DFT results

r2SCAN meta-GGA run on BaIrGe₃ [Cmmm] finished: shear modulus = 35 GPa, Young's modulus = 91 GPa
r2SCAN+rVV10 run on Cu₂MgI₄ [I-42m] finished: formation energy = -0.58 eV per atom
the study of adsorption in HSE06+D4 (starting from r2SCAN's structures) run on TiNbC₂(10-14) slab [R-3m] finished: adsorption energy of H by HSE06+D4 = -0.08 eV
r2SCAN+U run on W(AsO3)(AsO4) [C2] finished: mass that the first step gives off as O2 = 3.6 %
r2SCAN meta-GGA run on SrTaF₇ [P2₁/m] finished: bulk modulus = 59 GPa
r2SCAN+U run on Y11W12SiO48 [P1] finished: bulk modulus = 113 GPa
r2SCAN+rVV10 run on Sr₈ON₄(311) slab [F-43m] (remark: may be polar) finished: surface energy = 0.67 J/m²
r2SCANh run on PbY8Ta3O21 [P1] finished: calculated band gap with spin-orbit coupling = 2.84 eV, density = 6.80 g/cm³, energy above competing phases = 9 meV/atom